First-principles data

Task: estimate the DFT (r2SCAN) result for Ra₃Cm₂MoO₉ (P3̄m1).
Answer: abs(m_s) on Cm (SOC) 5.98 μ_B

Task: estimate the r2SCAN+rVV10 result for NiH₃IO₆·6H₂O (Pc).
Answer: magnitude of the spin contribution to the nickel magnetic moment in the presence of SOC 1.70 μ_B and spin contribution to the total magnetic moment with SOC 2.00 μB per formula unit

Q: What does r2SCAN+U give for Cu₂F₉HgRb₃ (C2)?
A: The magnitude of the spin contribution to the copper magnetic moment in the presence of SOC is 0.79 μ_B.

Q: What does r2SCAN+U+rVV10 give for Li2TlCrBr6 (R3)?
A: The magnitude of the spin contribution to the chromium magnetic moment in the presence of SOC is 2.93 μ_B and the spin contribution to the total magnetic moment with SOC is 3.00 μB per formula unit.

Q: What does r2SCAN+U+rVV10 give for Rb2VI4Cl2 (C2/m)?
A: The magnitude of the spin contribution to the vanadium magnetic moment in the presence of SOC is 1.04 μ_B.

Task: estimate the DFT (r2SCAN) result for IrSiV (P6̄m2).
Answer: magnitude of the spin contribution to the vanadium magnetic moment in the presence of SOC 1.35 μ_B

Q: What does DFT (r2SCAN) give for Co₂Ir₂Ru (C2/m)?
A: The magnitude of the spin contribution to the cobalt magnetic moment in the presence of SOC is 1.79 μ_B.

Q: What does r2SCAN+rVV10 give for Cr₂Te₄Zr (C2/m)?
A: The magnitude of the spin contribution to the chromium magnetic moment in the presence of SOC is 3.53 μ_B, the magnitude of the spin contribution to the zirconium magnetic moment in the presence of SOC is 0.45 μ_B, the magnitude of the spin contribution to the tellurium magnetic moment in the presence of SOC is 0.13 μ_B and the spin contribution to the total magnetic moment with SOC is 7.79 μB per formula unit.

Task: estimate the r2SCAN+rVV10 result for NpS₆Tl₈ (R3̄).
Answer: magnitude of the spin contribution to the neptunium magnetic moment in the presence of SOC 2.82 μ_B

Task: estimate the DFT (r2SCAN) result for FeGaPtRu (F4̄3m).
Answer: magnitude of the spin contribution to the iron magnetic moment in the presence of SOC 3.33 μ_B, magnitude of the spin contribution to the ruthenium magnetic moment in the presence of SOC 0.93 μ_B, magnitude of the spin contribution to the platinum magnetic moment in the presence of SOC 0.29 μ_B and spin contribution to the total magnetic moment with SOC 4.50 μB per formula unit

Task: estimate the r2SCAN+rVV10 result for AgBr₅U (C2/c).
Answer: magnitude of the spin contribution to the uranium magnetic moment in the presence of SOC 1.83 μ_B and spin contribution to the total magnetic moment with SOC 1.89 μB per formula unit

Q: What does DFT (r2SCAN) give for F₇NpTl₃ (Cm)?
A: The magnitude of the spin contribution to the neptunium magnetic moment in the presence of SOC is 2.45 μ_B.

Q: What does DFT (r2SCAN) give for Pd₄Rb₂S₁₇U₆ (P4/mnc)?
A: The magnitude of the spin contribution to the uranium magnetic moment in the presence of SOC is 1.74 μ_B and the spin contribution to the total magnetic moment with SOC is 11.32 μB per formula unit.

Task: estimate the DFT (r2SCAN) result for MnPt₈Rh₂ (C2/m).
Answer: magnitude of the spin contribution to the manganese magnetic moment in the presence of SOC 4.02 μ_B, magnitude of the spin contribution to the rhodium magnetic moment in the presence of SOC 0.01 μ_B and magnitude of the spin contribution to the platinum magnetic moment in the presence of SOC 0.07 μ_B

Task: estimate the DFT (r2SCAN) result for Ga₃NiPt₁₂ (P4/mmm).
Answer: magnitude of the spin contribution to the nickel magnetic moment in the presence of SOC 1.11 μ_B

Q: What does DFT (r2SCAN) give for Ge₃Pt₄Sr₂Ti (P4̄m2)?
A: The magnitude of the spin contribution to the titanium magnetic moment in the presence of SOC is 0.60 μ_B.

Task: estimate the r2SCAN+rVV10 result for Ba2CrTe3 (Pnma).
Answer: magnitude of the spin contribution to the chromium magnetic moment in the presence of SOC 3.66 μ_B and spin contribution to the total magnetic moment with SOC 4.02 μB per formula unit

Task: estimate the r2SCAN+rVV10 result for Te₅Tl₅U (P1̄).
Answer: magnitude of the spin contribution to the uranium magnetic moment in the presence of SOC 1.65 μ_B

Q: What does r2SCAN+U give for Bi₂CoO₆Pd (P2₁/c)?
A: The magnitude of the spin contribution to the cobalt magnetic moment in the presence of SOC is 2.55 μ_B.

Q: What does DFT (r2SCAN) give for Ag6HgF12 (R-3)?
A: The magnitude of the spin contribution to the silver magnetic moment in the presence of SOC is 0.39 μ_B, the magnitude of the spin contribution to the fluorine magnetic moment in the presence of SOC is 0.12 μ_B and the spin contribution to the total magnetic moment with SOC is 3.91 μB per formula unit.

Q: What does r2SCAN+U+rVV10 give for BiCl₆CuK (C2)?
A: The magnitude of the spin contribution to the copper magnetic moment in the presence of SOC is 0.62 μ_B and the spin contribution to the total magnetic moment with SOC is 1.00 μB per formula unit.

Task: estimate the DFT (r2SCAN) result for BaFePu2N4 (Cmcm).
Answer: magnitude of the spin contribution to the iron magnetic moment in the presence of SOC 3.05 μ_B, magnitude of the spin contribution to the plutonium magnetic moment in the presence of SOC 3.47 μ_B, magnitude of the spin contribution to the nitrogen magnetic moment in the presence of SOC 0.23 μ_B and spin contribution to the total magnetic moment with SOC 3.71 μB per formula unit

Task: estimate the DFT (r2SCAN) result for Eu3Re2O10 (C2/m).
Answer: magnitude of the spin contribution to the europium magnetic moment in the presence of SOC 6.18 μ_B and spin contribution to the total magnetic moment with SOC 18.93 μB per formula unit

Q: What does r2SCAN+rVV10 give for Am2OCl8 (Immm)?
A: The magnitude of the spin contribution to the americium magnetic moment in the presence of SOC is 4.03 μ_B.